compound	symmetry	system	theory	remark	result
trigonal YScGaN<sub>3</sub>	P3m1	-	PBE	-	electron effective mass m* 0.36 mₑ
cubic InBTeF<sub>4</sub>	F-43m	-	r²SCAN	doubtful: it includes the strain energy of another functional's geometry	ΔE<sub>f</sub> -2.1 eV atom⁻¹
hexagonal PdNiSi	P-62m	+1.5% strain applied along the [0001] axis	PBEsol	doubtful	energy relative to the unstrained structure 0.770 meV per atom
Cs2Zn3N2S	P6/mmm	-	PET-OMat-S (machine-learned potential)	-	mean atomic volume 31 Å³ per atom
trigonal Ge<sub>5</sub>Si	P-3m1	-1% isotropic strain within the (0001) plane	Tersoff (force field)	without LO-TO splitting	highest Γ-point phonon frequency 434 1/cm
beta-GaSe	P63/mmc	-	LDA	-	VRH shear modulus G 20.05 GPa; Young's modulus E in the Hill approximation 50.24 GPa; C11 102.0 GPa; C12 28.57 GPa; C13 11.82 GPa
ordered Zr<sub>0.5</sub>Ti<sub>0.5</sub>Te<sub>2</sub>	-	sheet, biaxial strain ε<sub>∥</sub> = -1.2%	HSE06	-	work function φ 4.9 eV
Ta3Nb3Pb2	R32	+1.2% biaxial strain in the (0001) plane	PBE	-	out-of-plane strain normal to (0001) -1.580 %